DFT results

According to GLLB-SC, magnesium tantalate (P42/mnm) (pressurized to 4 GPa) has a reciprocal of the direction-averaged inverse hole effective mass of 3.058 m_e.
At the DFT-PBE level, MgY4ScOs2 (R-3m) (pressurized to 3 GPa) shows a dilatation ΔV/V of -3.282 %.
At the PBE0@PBE level, silicon carbide (R-3m) shows a theoretical E_gap of 1.85 eV. In experiments on SiC (2H, P63mc), the band gap is 3.3 eV (298 K, indirect, approximate).
At the DFT (LDA) level, a 2D slab of Mo2SeTe3 (+1.5% in-plane biaxial strain) shows a theoretical E_gap of 0.00 eV.
At the MACE-MPA-0 (machine-learned potential) level, V4AlC3 MAX phase shows an E_f of -0.54 eV atom⁻¹.
At the DFT-PBEsol level, κ-Fe3AlC (Pm-3m) shows a mean density of states in a window of roughly ±0.2 eV centred on EF of 0.965 states/eV per atom, a DOS spin polarization near EF of -57.37 % and a maximum local spin moment of 1.057 μB.
According to DFT-HSE06, a 2D slab of germanium monoselenide (+0.5% in-plane biaxial strain) has a theoretical minimum vertical band gap of 3.273 eV.
At the DFT-PBE level, Sn3GeO8 (Cm) shows a crystal density of 5.657 g/cc, a nearest-neighbor distance averaged over all atoms of 1.952 Å, a lattice parameter a of 12.80 Å, a length of lattice vector b of 3.956 Å, a length of lattice vector c of 6.755 Å and an interaxial angle β in the conventional cell of 107.1 deg.
At the DFT-PBE level, YHF (F-43m) (pressurized to 12 GPa) shows an atomic volume of 11.9 Å³/atom.
According to MACE-MPA-0 (machine-learned potential), Pb2SnSeTe2 (Cm) has an E_f of -0.42 eV atom⁻¹.
According to PET-MAD-S 1.6 (machine-learned potential), ZrTi2VC4 (Pmmm) has a lowest optical-branch frequency at the BZ center (negative for an imaginary mode) of 141.5 cm-1.
At the DFT-PBEsol level, CsNaPb2Br6 (P4/mmm) shows an atomic volume of 40.2 Å³/atom.